1. Si(100)(2×1) saturated with one NH2/H pair per dimer (all NH2 on one side of the row), reaction Si-H* + HfCp(NMe2)3 → Si-Hf(C5H5)(NMe2)2* + HNMe2 (HfCp(NMe2)3 = (cyclopentadienyl)tris(dimethylamido)hafnium), lateral cell area 1.18 nm², under 10 Pa of gas: transition-state theory on HSE06-D3(BJ)//r²SCAN+rVV10 (remark: r2SCAN+rVV10 missed its lab check on sticking probabilities; a lower path may exist; with estimated vibrations) log10 of the net rate per site in s⁻¹ at 150 °C, ignoring competing reactions -4.7, log10 of the net rate per site in s⁻¹ at 250 °C, ignoring competing reactions -4.8, log10 of the net rate per site in s⁻¹ at 350 °C, ignoring competing reactions -4.8, log10 of the net rate per site in s⁻¹ at 450 °C, ignoring competing reactions -4.8
2. pristine Cu(111), reaction [CH3O3S]* + Ru(tmm)(CO)3 → [CH3O3S]Ru(tmm)(CO)2* + CO (Ru(tmm)(CO)3 = tricarbonyl(trimethylenemethane)ruthenium) at a full inhibitor layer of methanesulfonic acid (bound by MeSO3H → CH3SO3* + ½ H2; 5.4 per nm²), less one molecule per cell,, lateral cell area 1.48 nm², under 10 Pa of gas: transition-state theory on optB88-vdW//r²SCAN+rVV10 (remark: not checked against measurements; the reference layer relaxed to a lower form; with estimated vibrations) log10 of the net rate per site in s⁻¹ at 150 °C, ignoring competing reactions -13.4, log10 of the net rate per site in s⁻¹ at 250 °C, ignoring competing reactions -11.1, log10 of the net rate per site in s⁻¹ at 350 °C, ignoring competing reactions -9.4
3. β-Si3N4(0001) with 6.0 OH and 6.0 NH per nm², carrying the product of Mo(cht)(CO)3 → Mo(cht)(CO)2* + CO, reaction Mo(cht)(CO)2* + H2 → Mo(cht)(CO)(H2)* + CO, lateral cell area 1.50 nm², under 10 Pa of gas: transition-state theory on optB88-vdW//r²SCAN+rVV10 (remark: not checked against measurements; a lower path may exist; the precursor's own reaction is doubtful; the slab has a lower form) log10 of the net rate per site in s⁻¹ at 150 °C, ignoring competing reactions -16.1, log10 of the net rate per site in s⁻¹ at 250 °C, ignoring competing reactions -12.5, log10 of the net rate per site in s⁻¹ at 350 °C, ignoring competing reactions -10.0, log10 of the net rate per site in s⁻¹ at 450 °C, ignoring competing reactions -8.2
4. amorphous HfO2 film surface with an areal OH density of 6.7/nm², reaction O-H* + HfCl4 → O-HfCl3* + HCl at a full inhibitor layer of isopropanol (bound by iPrOH + OH* → C3H7O* + H2O; 5.0 per nm²), lateral cell area 1.19 nm², under 10 Pa of gas: transition-state theory on ωB97M-V//r²SCAN+rVV10 (remark: not checked against measurements; from a constrained structure, not a true saddle; includes a rearrangement of the surface; one patch of a glass that a learned potential made; other bonds change too; with estimated vibrations) log10 of the net rate per site in s⁻¹ at 150 °C, ignoring competing reactions -21.9, log10 of the net rate per site in s⁻¹ at 250 °C, ignoring competing reactions -18.0, log10 of the net rate per site in s⁻¹ at 350 °C, ignoring competing reactions -15.3
5. bare Si-Co-Si-terminated CoSi2(111) surface, reaction HfCl4 → HfCl3* + Cl* at a full inhibitor layer of (dimethylamino)trimethylsilane (bound by SiMe3(NMe2) → SiC5H14N* + H*; 2.7 per nm²), less one molecule per cell,, lateral cell area 1.10 nm², under 10 Pa of gas: transition-state theory on rev-vdW-DF2//r²SCAN+rVV10 (remark: not checked against measurements; from a constrained structure, not a true saddle; the product can fall back, so it assumes a further step that takes 1 s; the top may be a constrained point on the way into the layer; with estimated vibrations) log10 of the net rate per site in s⁻¹ at 150 °C, ignoring competing reactions -4.9, log10 of the net rate per site in s⁻¹ at 250 °C, ignoring competing reactions -6.5, log10 of the net rate per site in s⁻¹ at 350 °C, ignoring competing reactions -7.5
6. bare W(110), reaction Ta(NMe2)5 → Ta(NMe2)4* + NMe2* (Ta(NMe2)5 = pentakis(dimethylamido)tantalum) at a full inhibitor layer of butanethiol (bound by BuSH → C4H9S* + ½ H2; 6.1 per nm²), less one molecule per cell,, 1.48 nm² cell, gas at 10 Pa: transition-state theory on r²SCAN+rVV10 (remark: not checked against measurements; from a constrained structure, not a true saddle; the final products' energy is unknown; the inhibitors move aside, over an unknown barrier; the reference layer relaxed to a lower form; with estimated vibrations) log10 of the net rate per site in s⁻¹ at 150 °C, ignoring competing reactions -88.5, log10 of the net rate per site in s⁻¹ at 250 °C, ignoring competing reactions -72.8, log10 of the net rate per site in s⁻¹ at 350 °C, ignoring competing reactions -62.1
7. bare TiN(100) surface, reaction TiI4 → TiI3* + I* at a full inhibitor layer of butanethiol (bound by BuSH → C4H9S* + ½ H2; 5.6 per nm²), lateral cell area 1.78 nm², under 10 Pa of gas: transition-state theory on rev-vdW-DF2//r²SCAN+rVV10 (remark: not checked against measurements; from a constrained structure, not a true saddle; its electronic state is in doubt; the final products' energy is unknown; the inhibitors move aside, over an unknown barrier; the reference layer relaxed to a lower form; with estimated vibrations) log10 of the net rate per site in s⁻¹ at 250 °C, ignoring competing reactions -34.6, log10 of the net rate per site in s⁻¹ at 400 °C, ignoring competing reactions -27.2, log10 of the net rate per site in s⁻¹ at 550 °C, ignoring competing reactions -22.5
8. amorphous Al2O3 film surface with an areal OH density of 7.2/nm², reaction [C6H6N]* + ZnEt2 → Et* + [C6H6N]ZnEt (ZnEt2 = diethylzinc) at a full inhibitor layer of aniline (bound by aniline + OH* → C6H6N* + H2O; 4.5 per nm²), lateral cell area 1.11 nm², under 10 Pa of gas: transition-state theory on rev-vdW-DF2//r²SCAN+rVV10 (remark: not checked against measurements; a higher saddle may lie on the way; one patch of a glass that a learned potential made; the slab has a lower form; with estimated vibrations) log10 of the net rate per site in s⁻¹ at 150 °C, ignoring competing reactions -29.2, log10 of the net rate per site in s⁻¹ at 250 °C, ignoring competing reactions -23.8, log10 of the net rate per site in s⁻¹ at 350 °C, ignoring competing reactions -20.2
9. amorphous SiO2 film surface with an areal OH density of 4.1/nm², reaction O-H* + HfCl4 → O-HfCl3* + HCl at a full inhibitor layer of phenol (bound by phenol + OH* → C6H5O* + H2O; 4.1 per nm²), less one molecule per cell,, lateral cell area 1.45 nm², under 10 Pa of gas: transition-state theory on ωB97M-V//r²SCAN+rVV10 (remark: not checked against measurements; one patch of a glass that a learned potential made; the slab has a lower form; with estimated vibrations) log10 of the net rate per site in s⁻¹ at 150 °C, ignoring competing reactions -6.1, log10 of the net rate per site in s⁻¹ at 250 °C, ignoring competing reactions -5.2, log10 of the net rate per site in s⁻¹ at 350 °C, ignoring competing reactions -4.6
10. pristine Ru(0001), reaction RuO4 → RuO3* + O* at a full inhibitor layer of butanoic acid (bound by nPrCOOH → C4H7O2* + ½ H2; 6.3 per nm²), less one molecule per cell,, lateral cell area 1.57 nm², under 10 Pa of gas: transition-state theory on r²SCAN+rVV10 (remark: not checked against measurements; from a constrained structure, not a true saddle; the adsorbed precursor is ionized, so this holds only at about one per cell; the inhibitors move aside, over an unknown barrier; the rate leaves out the wait in a deeper state, so may be far too fast; the top may be a constrained point on the way into the layer; with estimated vibrations) log10 of the net rate per site in s⁻¹ at 150 °C, ignoring competing reactions 4.1, log10 of the net rate per site in s⁻¹ at 250 °C, ignoring competing reactions 3.8, log10 of the net rate per site in s⁻¹ at 350 °C, ignoring competing reactions 3.4
11. pristine Co(0001), reaction Ru(tmm)(CO)3 → C7H5O3Ru* + H* (by C-H scission; Ru(tmm)(CO)3 = tricarbonyl(trimethylenemethane)ruthenium) at a full inhibitor layer of butanal (bound by butanal → C4H7O* + ½ H2; 6.1 per nm²), lateral cell area 1.47 nm², under 10 Pa of gas: transition-state theory on r²SCAN+rVV10 (remark: not checked against measurements; a structure isn't fully relaxed; from a constrained structure, not a true saddle; the final products' energy is unknown; the inhibitors move aside, over an unknown barrier; with estimated vibrations) log10 of the net rate per site in s⁻¹ at 150 °C, ignoring competing reactions -57.3, log10 of the net rate per site in s⁻¹ at 250 °C, ignoring competing reactions -46.7, log10 of the net rate per site in s⁻¹ at 350 °C, ignoring competing reactions -39.4
12. amorphous MoO3 with 4.1 × 10¹⁴ OH/cm² (model of Mo native oxide), reaction O-[C4H12NSi]* + Hf(NMe2)4 → O-Hf(NMe2)3* + [C4H12NSi]NMe2 (Hf(NMe2)4 = tetrakis(dimethylamido)hafnium) at a full inhibitor layer of bis(dimethylamino)dimethylsilane (bound by SiMe2(NMe2)2 + H* → SiC4H12N* + C2H7N; 2.0 per nm²), less one molecule per cell,, lateral cell area 1.46 nm², under 10 Pa of gas: transition-state theory on optB88-vdW//r²SCAN+rVV10 (remark: not checked against measurements; a structure isn't fully relaxed; from a constrained structure, not a true saddle; its electronic state is in doubt; may be too low, as electrons probably enter the slab's coarsely sampled conduction band; one patch of a glass that a learned potential made; other bonds change too; the separated products may be too high; with estimated vibrations) log10 of the net rate per site in s⁻¹ at 150 °C, ignoring competing reactions -10.3, log10 of the net rate per site in s⁻¹ at 250 °C, ignoring competing reactions -5.8, log10 of the net rate per site in s⁻¹ at 350 °C, ignoring competing reactions -3.1
13. wurtzite CoO(0001) with 5.7 bridging OH per nm² (a model of native cobalt oxide), reaction HfCp2Me2 → Hf(C5H5)2Me* + Me* (HfCp2Me2 = bis(cyclopentadienyl)dimethylhafnium), lateral cell area 1.40 nm², under 10 Pa of gas: transition-state theory on rev-vdW-DF2//r²SCAN+rVV10 (remark: this method missed its lab check on sticking probabilities; a lower path may exist; the product can fall back, so it assumes a further step that takes 1 s; this method nearly closes the oxide's gap) log10 of the net rate per site in s⁻¹ at 150 °C, ignoring competing reactions 0.4, log10 of the net rate per site in s⁻¹ at 250 °C, ignoring competing reactions -1.0, log10 of the net rate per site in s⁻¹ at 350 °C, ignoring competing reactions -3.1, log10 of the net rate per site in s⁻¹ at 450 °C, ignoring competing reactions -4.7
14. pristine Pt(111), reaction C4H7O* + H2O → butanal + OH* at a full inhibitor layer of butanal (bound by butanal → C4H7O* + ½ H2; 5.4 per nm²), lateral cell area 1.67 nm², under 10 Pa of gas: transition-state theory on rev-vdW-DF2//r²SCAN+rVV10 (remark: r2SCAN+rVV10 missed its lab check on layers' densities and losses; other bonds change too; the loss may only thin the layer) log10 of the net rate per site in s⁻¹ at 150 °C, ignoring competing reactions -17.0, log10 of the net rate per site in s⁻¹ at 250 °C, ignoring competing reactions -13.6, log10 of the net rate per site in s⁻¹ at 350 °C, ignoring competing reactions -11.3, log10 of the net rate per site in s⁻¹ at 450 °C, ignoring competing reactions -9.6
15. uncovered cubic TaN(100) in a distorted form, reaction Ru(acac)3 → Ru(acac)2* + acac* (Ru(acac)3 = tris(acetylacetonato)ruthenium), lateral cell area 1.54 nm², under 10 Pa of gas: transition-state theory on optB88-vdW//r²SCAN+rVV10 (remark: r2SCAN+rVV10 missed its lab check on sticking probabilities; a structure isn't fully relaxed; crowded by its periodic images; from a constrained structure, not a true saddle; its electronic state is in doubt; the adsorbed molecule has a nearly broken bond; the ideal slab's distortion is peculiar to this cell; with estimated vibrations) log10 of the net rate per site in s⁻¹ at 150 °C, ignoring competing reactions 4.1, log10 of the net rate per site in s⁻¹ at 250 °C, ignoring competing reactions 4.1, log10 of the net rate per site in s⁻¹ at 350 °C, ignoring competing reactions 4.0, log10 of the net rate per site in s⁻¹ at 450 °C, ignoring competing reactions 4.0
16. Ge(100)-(2×1):H with one H per dimer atom, reaction Ge-H* + Hf(NMe2)4 → Ge-NMe2* + HfH(NMe2)3 (Hf(NMe2)4 = tetrakis(dimethylamido)hafnium), lateral cell area 1.28 nm², under 10 Pa of gas: transition-state theory on r²SCAN+rVV10 (remark: this method missed its lab check on sticking probabilities; a lower path may exist; with estimated vibrations) log10 of the net rate per site in s⁻¹ at 150 °C, ignoring competing reactions -7.6, log10 of the net rate per site in s⁻¹ at 250 °C, ignoring competing reactions -6.6, log10 of the net rate per site in s⁻¹ at 350 °C, ignoring competing reactions -5.9, log10 of the net rate per site in s⁻¹ at 450 °C, ignoring competing reactions -5.4
17. pristine Mo(110), reaction MoO2Cl2 → MoO2Cl2* (between the inhibitors) at a full inhibitor layer of hexanethiol (bound by HexSH → C6H13S* + ½ H2; 5.9 per nm²), less one molecule per cell,, lateral cell area 1.54 nm², under 10 Pa of gas: transition-state theory on optB88-vdW//r²SCAN+rVV10 (remark: not checked against measurements; from a constrained structure, not a true saddle; the adsorbed precursor is ionized, so this holds only at about one per cell; the inhibitors move aside, over an unknown barrier; the reference layer relaxed to a lower form; the top may be a constrained point on the way into the layer; with estimated vibrations) log10 of the net rate per site in s⁻¹ at 250 °C, ignoring competing reactions 0.5, log10 of the net rate per site in s⁻¹ at 400 °C, ignoring competing reactions 0.3, log10 of the net rate per site in s⁻¹ at 550 °C, ignoring competing reactions 0.2
18. amorphous WO3 with 4.1 OH per nm² (a model of tungsten's native oxide), carrying the product of MoO2(acac)2 → MoO2(acac)* + acac*, reaction MoO2(acac)* + H2 → (MoO2(acac)·H2)* (with its H-H bond parted), lateral cell area 1.46 nm², under 10 Pa of gas: transition-state theory on r²SCAN+rVV10 (remark: not checked against measurements; a spin crossing wasn't calculated; one patch of a glass that a learned potential made; other bonds change too; the path was followed in a higher electronic state; the precursor's own reaction is doubtful; with estimated vibrations) log10 of the net rate per site in s⁻¹ at 150 °C, ignoring competing reactions -16.7, log10 of the net rate per site in s⁻¹ at 250 °C, ignoring competing reactions -13.0, log10 of the net rate per site in s⁻¹ at 350 °C, ignoring competing reactions -10.5, log10 of the net rate per site in s⁻¹ at 450 °C, ignoring competing reactions -9.1
19. hydroxylated rutile SnO2(110), with 4.7 terminal OH and 4.7 bridging OH per nm², reaction O-H* + HfCl4 → O-HfCl3* + HCl at a full inhibitor layer of (dimethylamino)trimethylsilane (bound by SiMe3(NMe2) + H* → SiC3H9* + C2H7N; 2.3 per nm²), 1.29 nm² cell, gas at 10 Pa: transition-state theory on rev-vdW-DF2//r²SCAN+rVV10 (remark: not checked against measurements; from a constrained structure, not a true saddle; sensitive to the slab's thickness; with estimated vibrations) log10 of the net rate per site in s⁻¹ at 150 °C, ignoring competing reactions -21.6, log10 of the net rate per site in s⁻¹ at 250 °C, ignoring competing reactions -17.7, log10 of the net rate per site in s⁻¹ at 350 °C, ignoring competing reactions -15.0
20. amorphous RuO2 film on Ru(0001) bearing 3.8 OH/nm² (model of the native oxide on Ru), reaction O-H* + Hf(NMe2)4 → O-Hf(NMe2)3* + HNMe2 (Hf(NMe2)4 = tetrakis(dimethylamido)hafnium) at a full inhibitor layer of bis(dimethylamino)dimethylsilane (bound by SiMe2(NMe2)2 + H* → SiC4H12N* + C2H7N; 1.9 per nm²), less one molecule per cell,, lateral cell area 1.57 nm², under 10 Pa of gas: transition-state theory on optB88-vdW//r²SCAN+rVV10 (remark: not checked against measurements; from a constrained structure, not a true saddle; its electronic state is in doubt; one patch of a glass that a learned potential made; the products lie above the transition state; with estimated vibrations) log10 of the net rate per site in s⁻¹ at 150 °C, ignoring competing reactions 4.1, log10 of the net rate per site in s⁻¹ at 250 °C, ignoring competing reactions 4.1, log10 of the net rate per site in s⁻¹ at 350 °C, ignoring competing reactions 4.0
21. amorphous InGaZnO4 film surface with an areal OH density of 6.9/nm², reaction O-H* + Ru(EtCp)2 → O-Ru(EtCp)* + EtCpH (Ru(EtCp)2 = bis(ethylcyclopentadienyl)ruthenium) at a full inhibitor layer of aniline (bound by aniline + OH* → C6H6N* + H2O; 4.3 per nm²), lateral cell area 1.16 nm², under 10 Pa of gas: transition-state theory on rev-vdW-DF2//r²SCAN+rVV10 (remark: not checked against measurements; a higher saddle may lie on the way; one patch of a glass that a learned potential made; the slab has a lower form; with estimated vibrations) log10 of the net rate per site in s⁻¹ at 150 °C, ignoring competing reactions -41.2, log10 of the net rate per site in s⁻¹ at 250 °C, ignoring competing reactions -33.6, log10 of the net rate per site in s⁻¹ at 350 °C, ignoring competing reactions -28.5